Simulation summary

NH2NH* on CH2CHCH2-precovered Rh(111), 2.0 CH2CHCH2 nm⁻², surface cell area 1.01 nm² by rev-vdW-DF2 => net adsorbate charge (Bader partitioning of the electron density) -0.19 e, ΔWF on adsorption -0.72 eV, highest unscaled harmonic adsorbate frequency ω_max 3360 cm^-1
adsorbed TaI2 species on the N-terminated (10-11) facet of ε-phase TaN by rev-vdW-DF2 (remark: some starts fell apart, so it may be short-lived) => net adsorbate charge (Bader partitioning of the electron density) 0.30 e, ΔΦ upon adsorption (1 adsorbate per 1.12 nm²) -0.16 eV, highest unscaled harmonic adsorbate frequency ω_max 196 cm^-1
trisilylamine adsorbed on TiN(111), with a full layer of NH in the places of the next N, intact molecule, surface coverage 1.08 nm^-2 by r²SCAN+rVV10 (remark: an idealized termination) => Bader net charge on the adsorbed molecule or its fragments 0.00 e, adsorbate-induced work-function shift, Δφ 0.14 eV
CH2 on the Si-terminated (10-12) surface of NbSi2 by rev-vdW-DF2 => net adsorbate charge (Bader partitioning of the electron density) -1.31 e, ΔΦ upon adsorption (1 adsorbate per 1.53 nm²) -0.19 eV, highest unscaled harmonic adsorbate frequency ω_max 2968 cm^-1
TaHF4 on the Al-terminated (110) surface of Al3Ta by rev-vdW-DF2 => net adsorbate charge (Bader partitioning of the electron density) -2.24 e, ΔΦ upon adsorption (1 adsorbate per 1.4 nm²) 0.28 eV, highest unscaled harmonic adsorbate frequency ω_max 1400 cm^-1
CH3O adsorbed on Mo(110) with an F precoverage of 7.1 nm⁻², surface cell area 1.12 nm² by rev-vdW-DF2 => net adsorbate charge (Bader partitioning of the electron density) -0.51 e, ΔWF on adsorption -0.60 eV, highest unscaled harmonic adsorbate frequency ω_max 3054 cm^-1
Ir(acac)3 adsorbed on bare Ir(111), intact molecule, surface coverage 0.63 nm^-2 by r²SCAN+rVV10 => Bader net charge on the adsorbed molecule or its fragments -0.73 e, adsorbate-induced work-function shift, Δφ -1.79 eV
H adatom on Ni/Si-terminated NiSi(111) at an initial Si adatom coverage of 10.4 nm⁻², surface cell area 1.16 nm² by rev-vdW-DF2 => net adsorbate charge (Bader partitioning of the electron density) -0.63 e, ΔWF on adsorption -0.16 eV, highest unscaled harmonic adsorbate frequency ω_max 2052 cm^-1
atomic O adsorbed on clean Ti(0001), adsorbate surface density 0.84 × 10¹⁸ m⁻² by r²SCAN+rVV10 (remark: the slab's magnetism is unchecked; the slab's magnetism is probably much exaggerated; some Bader basins are ill defined) => Bader net charge on the adsorbed molecule or its fragments -1.28 e
CNH adsorbed on Mo/N-terminated β-Mo2N(001) by rev-vdW-DF2 (remark: the program warned about an electronic state) => net adsorbate charge (Bader partitioning of the electron density) -1.17 e, ΔΦ upon adsorption (1 adsorbate per 1.08 nm²) -0.19 eV, highest unscaled harmonic adsorbate frequency ω_max 3339 cm^-1
acetylacetone (enol) adsorbed on bare β-Si3N4(0001), intact molecule, surface coverage 0.67 nm^-2 by r²SCAN+rVV10 (remark: the surface is metastable, as it has a lower form; at best metastable, as a reacted form is lower in r2SCAN+rVV10) => Bader net charge on the adsorbed molecule or its fragments -0.42 e, adsorbate-induced shift of the vacuum level -1.03 eV
cyclo[C(CH(CH3)2)CHCH2C(CH3)CHCH]* on Ru(0001) by rev-vdW-DF2 => net adsorbate charge (Bader partitioning of the electron density) -0.33 e, ΔΦ upon adsorption (1 adsorbate per 1.59 nm²) -0.97 eV, highest unscaled harmonic adsorbate frequency ω_max 3086 cm^-1